Task: estimate the TPSS result for Hf2C [P-3m1].
Answer: N(E) within ~0.2 eV of E_F 0.683 states/eV per atom and Fermi velocity averaged over the Fermi surface 3.326 10⁵ m/s

Task: estimate the N12 result for Fe4ZnGa [C2/m] (magnetic ordering: UUD).
Answer: magnetic moment 0.54 μB per atom